Q: What does r2SCAN+rVV10 give for Ba₈Pt₃Ag (space group R3̄m)?
A: The E_f is -0.53 eV/atom.

Task: estimate the r²SCAN result for K₂NiP₂ (space group Cmcm).
Answer: Bader volume averaged over K sites 22.1 Å3, Bader volume averaged over Ni sites 15.1 Å3 and Bader volume averaged over P sites 31.3 Å3